HSE06-D3(BJ)//r²SCAN+rVV10 run on a-Al2O3 slab with 7.2 surface OH per nm², reaction SiMe2(NMe2)2 → SiMe2(NMe2)* + NMe2* (with one of the surface's OH pulled off it and onto the Si in the product's settled form, so that the unit has no bond to the surface; SiMe2(NMe2)2 = bis(dimethylamino)dimethylsilane), supercell area of 1.11 nm² (remark: not checked against measurements; a product has no bond to the surface, and might desorb; one patch of a glass that a learned potential made; other bonds change too; the slab has a lower form) finished: reaction energy from the separated reactants to the adsorbed products, with the surface annealed = -1.59 eV